Simulation summary

Compound & Symmetry & Functional & Remark & Enthalpy of formation [eV/atom] \\
\hline
Ti4N2O5 & I4cm & HSE06 hybrid DFT & - & -2.58 \\
LiInGeSe4 & I-4 & DFT-LDA & doubtful: it includes the strain energy of another functional's geometry & -0.56 \\